DFT results

At the HSE06 hybrid DFT level, a phosphorus-on-indium antisite defect in cubic indium monophosphide (F-43m, No. 216) (net spin 1 μB at charge +1 and 0 μB at charge 0, in a metastable form at charge 0) shows a (1+/0) CTL above the VBM of 1.12 eV and a (1+/0) CTL below the CBM of 0.23 eV. At the PBE0-D3(BJ)//ωB97X-D3(BJ) level, gas-phase electron-impact dissociative ionization of Mo(CO)5·THF to Mo(CO)5⁺ + neutral THF, with 2 electrons outgoing (thf: tetrahydrofuran) (remark: not checked against measurements) shows a thermodynamic threshold energy at 0 K of 9.38 eV. At the HISS level, interstitial H near the interfaces of the ZrO2/SiO2/Si(001) structure (1.4 Å into the amorphous SiO2 from interface 2, the first interface of SiO2 with ZrO2, bonded to 1 O at charge +1, bonded to 3 Zr at charge -1, Fermi level at the VBM of Si, against H2 molecules) (remark: one site in one model; its depth differs with its charge; not checked against measurements) shows a defect formation energy in charge state -1 of 1.85 eV. At the transition-state theory on r2SCAN+rVV10 level, one N2 molecule in Hf2Si2O5N2 (amorphous) (at one cell's bottleneck, in a ring of 1 Hf, 5 Si, 4 N and 2 O atoms, centred 2.15 Å from the nearest atom of the undisturbed glass, closest contact N to O 2.32 Å) (remark: not checked against measurements; a learned potential made the glass; for the intact gas, which may also react with the glass; uncertain by an order of magnitude or more; a real film may be far more permeable) shows a log10 P at 25 °C for that cell (dilute-gas permeability P in mol/(m·s·Pa)) of -59.1, a log10 P at 200 °C for that cell (dilute-gas permeability P in mol/(m·s·Pa)) of -43.1, a log10 P at 400 °C for that cell (dilute-gas permeability P in mol/(m·s·Pa)) of -34.9 and a log10 P at 900 °C for that cell (dilute-gas permeability P in mol/(m·s·Pa)) of -26.5. According to r2SCAN meta-GGA, the metal atom (of those within 4 Å) whose 1s level changes most at an O vacancy (charge +2) in amorphous InGaZnO4 (cooled at 270 K/ps) (remark: such values missed their lab check, which had only other elements; a learned potential made the glass; some sites aren't minima in HSE06; some sites include a lasting rearrangement of the glass) has a mean magnitude of the ¹¹⁵In quadrupolar coupling constant C_Q over 14 sites where that atom is In of 289 MHz, a lower end of the range of ¹¹⁵In C_Q magnitudes at 14 indium sites of 131 MHz, a largest ¹¹⁵In NMR quadrupolar coupling magnitude C_Q among 14 sites where the atom in question is indium of 504 MHz, a 1σ dispersion in the magnitude of C_Q (e²qQ/h) for ¹¹⁵In over 14 indium sites of 100 MHz and a mean abs(C_Q) of ¹¹⁵In bonded to 5 O (8 sites) of 272 MHz. At the ωB97X-D3(BJ) level, an intermediate of the gas-phase ligand exchange MoOF4 + Al(N(CH3)2)3 → MoO(N(CH3)2)F3 + Al(N(CH3)2)2F (singlet, with both the old and the new bonds) shows a relative entropy at 298 K and 1 bar (vs. separated reactants) of -186.2 J/(mol K) and a Hirshfeld fragment charge (first reactant) of -0.04 e. According to rev-vdW-DF2, the reaction IrO(Cp)* → Ir(Cp)* + O* on Ir(100) has a d(Ir–O) at the transition state for the bond being cleaved of 2.25 Å, an abs(ν_imag) at the TS, rigid slab of 195 cm^-1, a net Bader charge of the adsorbate at the transition state of -0.81 e and a ΔZPE‡ (forward) of -0.05 eV. According to LAK on r2SCAN geometries, an In atom (bonded to 5 O at 2.06 to 2.24 Å) (the lower in coupling of 2 such) in amorphous In-Ga-O with In:Ga = 2:1 (defect-free, quenched sample 4) (remark: such values missed their lab check, which had only other elements; a learned potential made the glass) has a ¹¹⁵In NQCC (C_Q) of -195 MHz. At the PBE0-D3(BJ)//ωB97X-D3(BJ) level, the gas-phase oxygen atom transfer (OAT) reaction of Co(CH2CHCH2)(CO)2 with N2O forming CoO(CH2CHCH2)(CO)2 and N2 (remark: the same calculation in ωB97M-V missed its lab check on activation energies; a far lower saddle may exist) shows a 298 K activation enthalpy for the triplet channel measured from the separated-reactant asymptote of 122.0 kJ/mol. According to ωB97M-V//r2SCAN+rVV10, Hf(NMe2)4 adsorbed on AlN(10-10), with one OH on each top Al and one H on each top N (coverage 1.08 per nm², reacted: split into HfC6H18N3 (on O) and C2H7N (with H from the surface, unbound), 1 Hf-N bond opened) (remark: not checked against measurements; the surface is metastable, as it has a lower form; other products may be lower) has an energy change on reactive adsorption of the gas-phase molecule (negative if exothermic) of -2.75 eV. According to HSE06 hybrid DFT, the complex formed by gallium replacing aluminum and carbon replacing oxygen in α-aluminium oxide (R-3c, No. 167) (in its lowest form at each charge) (remark: not checked against measurements) has a (0/1−) CTL above the VBM of 3.46 eV, a pressure coefficient of the (0/-1) transition level relative to the valence band maximum of 9 meV/GPa and a pressure derivative of the (0/-1) level depth below the conduction-band minimum of 42 meV/GPa. At the harmonic transition-state theory on r2SCAN+rVV10//rev-vdW-DF2 level, the dissociation of adsorbed SiHCH2CHCH2 into adsorbed SiCH2CHCH2 and H on Ni/Si-terminated NiSi(010) (b < a < c setting) (remark: the same calculation in rev-vdW-DF2 missed its lab check on barriers) shows a lg(k_fwd/s⁻¹) at 200 °C of 7.5, a lg(k_fwd/s⁻¹) at 300 °C of 8.5, a lg(k_fwd/s⁻¹) at 400 °C of 9.2 and a lg(k_rev/s⁻¹) at 300 °C, site-normalised, unit coverages of 7.7.